DFT results

According to DFT-PBEsol, tetragonal La2YInN (P4/mmm, No. 123) (remark: doubtful: the cell and its end members may not have kept one structure) has a mixing energy relative to La3InN and Y3InN in the Pm-3m structure of 34.24 meV per atom.